DFT results

When C<sub>12</sub>H<sub>11</sub>ClO in Cc is calculated with r²SCAN+rVV10, the electron effective mass is 2.50 electron masses.